Computed values

r2SCAN run on N on C's site with added H near the interface of nitrided SiO2 on the polar faces of 4H-SiC, depth 6.4 Å into 4H-SiC measured from interface 1, the (0001) Si face of 4H-SiC facing nitrided SiO2 (remark: one site in one model; its depth differs with its charge; the same calculation in HSE06 missed its lab check) finished: (+2/0) charge transition level above the VBM of 4H-SiC = 0.77 eV
binary-encounter-Bethe (BEB) theory on G0W0 levels//ωB97X-D3(BJ) run on gaseous Zr(OMe)3(SMe), name: (methanethiolato)trimethoxozirconium (remark: not checked against measurements) finished: total electron-impact ionization cross section Q_ion(70 eV) = 26.9 Å², total electron-impact ionization cross section Q_ion(100 eV) = 26.3 Å², total electron-impact ionization cross section Q_ion(200 eV) = 21.0 Å², total electron-impact ionization cross section Q_ion(500 eV) = 12.4 Å², total electron-impact ionization cross section Q_ion(1000 eV) = 7.55 Å²